DFT results

Calculations on SrPt3O6 (space group Cmmm) with PBEsol yield an elastic Debye temperature of 344.4 K.
With PBEsol, we obtain for MgZn$_4$Te$_5$ (space group I-4m2) an elastic Debye temperature of 212.1 K.
With PET-OMat-S (machine-learned potential), we obtain for In$_2$AlGaB$_2$Sb$_6$ (space group P1) an elastic Debye temperature of 252.6 K.
Calculations on Ba2CaTe3 (space group P-3m1) with LDA yield an elastic Debye temperature of 201.2 K.
With BEEF-vdW, we obtain for SrBe$_2$As$_2$ (space group I4/mmm) an elastic Debye temperature of 314.8 K.
With PET-MAD-S 1.6 (machine-learned potential), we obtain for Na2Tl2Se5S (space group Cm) (remark: doubtful: it relaxed to a cell whose proportions differ from the given one's by over 8%) an elastic Debye temperature of 148.8 K.
Calculations on V$_2$Ag$_5$Au$_3$ (space group Amm2) with PBEsol (remark: doubtful) yield an elastic Debye temperature of 243.6 K.
Calculations on SrNiTeO$_6$ (space group P312) with PBEsol yield an elastic Debye temperature of 441.2 K.
Calculations on NaTlCu$_2$Te$_2$ (space group P-3m1) with PBEsol yield an elastic Debye temperature of 185.8 K.
Calculations on NiAlP (space group F-43m) with PBEsol yield an elastic Debye temperature of 454.6 K.
With PBEsol, we obtain for NaAlSnPbO6 (space group R3) an elastic Debye temperature of 473.1 K.
Calculations on Ti$_3$WRu$_4$ (space group Pmmm) with PBEsol yield an elastic Debye temperature of 402.6 K.
Calculations on WGeO$_4$ (space group I4$_1$md) with PET-OMAD-S (machine-learned potential) yield an elastic Debye temperature of 496.2 K.
Calculations on ScPdGa (space group P-6m2) with HSE06 yield an elastic Debye temperature of 320.1 K.
With PBEsol, we obtain for Ca4BiSeSI (space group I-4m2) an elastic Debye temperature of 260.7 K.
With r2SCAN, we obtain for AlB$_4$N$_3$P$_2$ (space group Cm) an elastic Debye temperature of 994.5 K.
Calculations on GaInAl2O6 (space group P-3m1) with PBEsol yield an elastic Debye temperature of 638.5 K.
With PBEsol, we obtain for MgCd$_7$SSe$_7$ (space group P3m1) an elastic Debye temperature of 188.1 K.
Calculations on Co$_2$AlSi (space group Fm-3m) with LDA yield an elastic Debye temperature of 588.9 K.
Calculations on LaPtAsO$_6$ (space group P312) with LDA yield an elastic Debye temperature of 403.7 K.
With PBEsol, we obtain for HfMoSn$_2$S$_8$ (space group C2/m) an elastic Debye temperature of 259.7 K.
With PBEsol, we obtain for Li2ZnPbO4 (space group I-42m) an elastic Debye temperature of 316.2 K.
With PBEsol, we obtain for CaHfSi$_2$O$_7$ (space group C2) an elastic Debye temperature of 530.0 K.
With PBEsol, we obtain for ScAuO$_2$ (space group R-3m) an elastic Debye temperature of 320.1 K.